KYF2I2 in R3m | r²SCAN+rVV10+SOC | computed energy gap: 0.27 eV
Al5P4Sb in I-4 | TPSS | atomic volume: 22.2 Å3/atom
CdZnTe2 in P3m1, -1.5% uniaxial strain along [11-20] | PBE | atomic volume: 32.6 Å3/atom
Sn3C2Ge in P63mc, +3% biaxial strain in the (11-20) plane | PBEsol (remark: doubtful) | ΔE vs. the undeformed cell: 16.60 meV/atom